[DFT-HSE06] delta′-Ti2N in I41/amd, tetragonal, W incorporated on the Ti sublattice, 1 in 20 (remark: doubtful: it includes the strain energy of another functional's geometry): substitution energy E_sub = 1.88 eV
[r2SCAN+rVV10] PtAuAgZn in P4mm, tetragonal, Ni incorporated on the Pt sublattice, 1 in 8: substitution energy E_sub = 0.82 eV